In5As4Sb (space group R3m, #160) | PBEsol | shear modulus (Hill average) 23.87 GPa | Young's modulus (Hill average) 62.14 GPa | elastic constant C11 88.10 GPa | elastic constant C12 37.16 GPa | elastic constant C13 30.89 GPa | elastic constant C33 95.98 GPa
In2Ga5N4As3 (space group Cm) | PET-OMAD-S (machine-learned potential) | shear modulus (Hill average) 47.77 GPa | Young's modulus (Hill average) 124.0 GPa | Poisson's ratio (Hill average) 0.297 | Vickers hardness (empirical estimate) 7.214 GPa | longitudinal speed of sound in a polycrystal 5.196 km/s | transverse speed of sound in a polycrystal 2.791 km/s
HfSnS4 (space group Pnc2, #30) | PET-OMAD-S (machine-learned potential) | shear modulus (Hill average) 29.20 GPa | Young's modulus (Hill average) 78.34 GPa | highest zone-centre vibration of the computed cell 374.1 cm⁻¹ | energy of mixing from SnS2 and HfS2 in the Pbcn structure 12.38 meV/atom | Poisson's ratio (Hill average) 0.342 | longitudinal speed of sound in a polycrystal 4.729 km/s
NaLa2AgTe4 (space group P2/m, #10) | PBEsol | shear modulus (Hill average) 14.33 GPa | Young's modulus (Hill average) 38.41 GPa | Poisson's ratio (Hill average) 0.340 | longitudinal speed of sound in a polycrystal 3.118 km/s | transverse speed of sound in a polycrystal 1.535 km/s
BaSrZn2Si2 (space group P-3m1, #164) | PET-OMat-S (machine-learned potential) | shear modulus (Hill average) 33.93 GPa | Young's modulus (Hill average) 81.42 GPa | elastic constant C11 103.3 GPa | elastic constant C12 17.56 GPa | elastic constant C13 24.90 GPa | elastic constant C33 69.74 GPa
Al3BP3As (space group Pmm2, #25) | GFN1-xTB (tight binding) | shear modulus (Hill average) 39.62 GPa | Young's modulus (Hill average) 102.3 GPa | Poisson's ratio (Hill average) 0.290 | Vickers hardness (empirical estimate) 5.983 GPa | longitudinal speed of sound in a polycrystal 6.856 km/s | transverse speed of sound in a polycrystal 3.726 km/s
AlInV2O8 (space group C2/m, #12) | PET-OMAD-S (machine-learned potential) | shear modulus (Hill average) 51.64 GPa | Young's modulus (Hill average) 130.9 GPa | highest zone-centre vibration of the computed cell 948.1 cm⁻¹ | energy of mixing from InVO4 and AlVO4 in the Cmcm structure -0.935 meV/atom | Poisson's ratio (Hill average) 0.268 | longitudinal speed of sound in a polycrystal 6.200 km/s
NaAlPb2O6 (space group R3, #146) | MACE-MPA-0 (machine-learned potential) | shear modulus (Hill average) 56.41 GPa | Young's modulus (Hill average) 142.5 GPa | elastic constant C11 189.5 GPa | elastic constant C12 80.41 GPa | elastic constant C13 50.45 GPa | elastic constant C33 168.1 GPa
WPd4 (space group I4/m, #87) | MACE-MPA-0 (machine-learned potential) | shear modulus (Hill average) 84.97 GPa | Young's modulus (Hill average) 225.0 GPa | elastic constant C11 296.3 GPa | elastic constant C12 148.9 GPa | elastic constant C13 187.1 GPa | elastic constant C33 278.3 GPa
Ti3Si5C8 (space group P3m1, #156) | PET-MAD-S 1.6 (machine-learned potential) | shear modulus (Hill average) 107.7 GPa | Young's modulus (Hill average) 270.8 GPa | elastic constant C11 367.0 GPa | elastic constant C12 90.77 GPa | elastic constant C13 95.77 GPa | elastic constant C33 373.3 GPa
Nb2RhNiCu2Al2 (space group P-4m2, #115) | PET-OMat-S (machine-learned potential) | shear modulus (Hill average) 41.55 GPa | Young's modulus (Hill average) 115.3 GPa | elastic constant C11 245.3 GPa | elastic constant C12 106.2 GPa | elastic constant C13 160.3 GPa | elastic constant C33 196.8 GPa
In2PtAg (space group P4/mmm) | PET-MAD-S 1.6 (machine-learned potential) (remark: doubtful: it relaxed to a cell whose proportions differ from the given one's by over 8%) | shear modulus (Hill average) 11.17 GPa | Young's modulus (Hill average) 32.28 GPa | elastic constant C11 102.9 GPa | elastic constant C12 99.80 GPa | elastic constant C13 90.59 GPa | elastic constant C33 104.8 GPa
Mo2WN6 (space group C222, #21) | BEEF-vdW | shear modulus (Hill average) 19.34 GPa | Young's modulus (Hill average) 54.38 GPa | highest zone-centre vibration of the computed cell 1116 cm⁻¹ | energy of mixing from WN2 and MoN2 in the P6422 structure 2.999 meV/atom | Poisson's ratio (Hill average) 0.406 | longitudinal speed of sound in a polycrystal 5.498 km/s
Pt9MgAl2 (space group P-3m1) | PET-OMat-S (machine-learned potential) | shear modulus (Hill average) 68.44 GPa | Young's modulus (Hill average) 183.8 GPa | elastic constant C11 303.2 GPa | elastic constant C12 145.8 GPa | elastic constant C13 132.5 GPa | elastic constant C33 319.6 GPa
PtAg2Cu3 (space group P2/m, #10) | EAM (force field) | shear modulus (Hill average) 37.39 GPa | Young's modulus (Hill average) 101.6 GPa | Poisson's ratio (Hill average) 0.358 | longitudinal speed of sound in a polycrystal 3.773 km/s | transverse speed of sound in a polycrystal 1.772 km/s | elastic Debye temperature 246.5 K
RbVOBr2Cl2 (space group C2) | PET-OMat-S (machine-learned potential) (remark: doubtful: it relaxed to a cell whose proportions differ from the given one's by over 8%) | shear modulus (Hill average) 3.01 GPa | Young's modulus (Hill average) 7.47 GPa | highest zone-centre vibration of the computed cell 999.0 cm⁻¹ | energy of mixing from RbVOBr4 and RbVOCl4 in the C2 structure 1.504 meV/atom | Poisson's ratio (Hill average) 0.241 | longitudinal speed of sound in a polycrystal 1.800 km/s